Simulation summary

We ran PW91 on NbTa (space group Cmmm) and found that its density of states at the Fermi level is 1.427 states/eV per atom and its mean Fermi velocity is 5.368 10⁵ m/s. We ran PBE+U on Eu6Zn23Sb (space group Fm-3m) and found that its formation energy is -0.2 eV/atom.